First-principles data

PBEsol predicts that SiO2: α-quartz with 2 C and 1 N added, and 2 O removed, in charge state +1, structure fcc579 has an E − E_initial of -5.91 eV.

r2SCAN predicts that ScMg3 in P4/nmm, no. 129 has a V/N of 23.0 Å3/atom.

PBE predicts that BaNi2Ge2 in I4/mmm has a magnetic moment of 0.00 μB per atom.

r2SCAN predicts that CaCuSi in P63/mmc, no. 194 has a formation enthalpy of -0.42 eV per atom.

PBEsol predicts that a slab of Si(111) (surface site fractions ⅔ H and ⅓ I, lattice strain +2%) has a grafting energy of -0.262 eV per site.

r2SCAN+rVV10 predicts that K3YI6 in R3, no. 146 has a calculated density of 3.50 g cm⁻³ and an atomisation energy per atom of 3.21 eV per atom.

r2SCAN gives ZnIr2Se4 in Fd-3m a V/N of 20.7 Å3/atom.

r2SCAN gives Na4GeO4 in P-1, no. 2 a magnetic moment of 0.00 μB per atom.